{"compound": "a single Au adatom on Mo(110) under 3% of biaxial tension", "method": "GGA-PBEsol", "remark": "not checked against measurements", "E_d (hopping, easiest direction) [eV]": 0.238}